With ωB97M-V without VV10//ωB97X-D3(BJ), we obtain for gaseous AlHMe2 (name: hydridodimethylaluminium (DMAH)) (remark: not checked against measurements) a static isotropic electronic polarizability α_iso of 8.17 Å3.
Calculations on gaseous Si(SiH3)3 (name: tris(silyl)silicon) with ωB97M-V without VV10//ωB97X-D3(BJ) (remark: not checked against measurements) yield a static isotropic electronic polarizability α_iso of 19.0 Å3.
Calculations on gaseous Ru(OAc) (name: (acetato)ruthenium) with ωB97M-V without VV10//ωB97X-D3(BJ) (remark: not checked against measurements) yield a static isotropic electronic polarizability α_iso of 9.57 Å3.
Calculations on gaseous GeHEt (name: ethylhydridogermanium) with ωB97M-V without VV10//ωB97X-D3(BJ) (remark: not checked against measurements) yield a static isotropic electronic polarizability α_iso of 9.37 Å3.
Calculations on gaseous Si(CF3)4 (name: tetrakis(trifluoromethyl)silane) with ωB97M-V without VV10//ωB97X-D3(BJ) (remark: not checked against measurements) yield a static isotropic electronic polarizability α_iso of 12.7 Å3.
Calculations on gaseous Ir(SiH3) (name: (silyl)iridium) with ωB97M-V without VV10//ωB97X-D3(BJ) (remark: not checked against measurements) yield a static isotropic electronic polarizability α_iso of 10.5 Å3.
Calculations on gaseous Mn(O2CH) (name: (formato)manganese) with ωB97M-V without VV10//ωB97X-D3(BJ) (remark: not checked against measurements) yield a static isotropic electronic polarizability α_iso of 9.41 Å3.
Calculations on gaseous CH2FI (name: fluoroiodomethane) with ωB97M-V without VV10//ωB97X-D3(BJ) (remark: not checked against measurements) yield a static isotropic electronic polarizability α_iso of 7.46 Å3.